First-principles data

Crystal  Symmetry  Case  Functional  Remark  Specific surface energy [J/m²]
(111)-oriented L21 Ni2ZrAl surface  -  spin-restricted  r2SCAN  -  2.09
Rh-Zn-Al compound RhZnAl  I4mm, #107  (001) slab  PBEsol  -  1.22
Mo3PtN  Pm-3m  (100) surface  r2SCAN  -  2.40
nickel copper zinc germanide NiCu16ZnGe6  Pm, #6  (20-1) slab, spin-restricted  r2SCAN  perhaps lowered by a distortion  1.14
zirconium beryllium iodide Zr2Be2I  P6_3/mmc, #194  (0001) slab, another termination  r2SCAN  -  0.76
Nb8Si11As5  Amm2  (001) surface  r2SCAN  -  0.86
Lu-Pd compound LuPd7  Fm-3m, #225  (331) slab  r2SCAN  -  1.71
niobium tungsten oxide Nb38WO40  P4, #75  (100) slab  r2SCAN  -  1.89